Simulation summary

decomposition of CH3OH* into CH2OH* and H* over Ir(111) with MeCp preadsorbed at 1.9 × 10¹⁴ cm⁻², 1.61 nm² cell by optB88-vdW//rev-vdW-DF2 (remark: the same calculation in rev-vdW-DF2 missed its lab check on clean surfaces' barriers; it binds differently on the clean surface; the clean surface's cell may differ in width) => transition-state energy relative to that on the clean surface, both referenced to the gas phase 0.18 eV
reaction Ru(C2H5)Cp(CO)2* → Ru(C2H5)(CO)2* + (Cp)* on Ru(10-15) precovered with 1.8 (Cp) per nm², 1.69 nm² cell by optB88-vdW//rev-vdW-DF2 (remark: the same calculation in rev-vdW-DF2 missed its lab check on clean surfaces' barriers; the barrier may be far too high, as the path may not begin at the reactant's lowest pose; DFT didn't follow the whole path; it binds differently on the clean surface; the clean surface's value is doubtful) => transition-state energy relative to that on the clean surface, both referenced to the gas phase 1.00 eV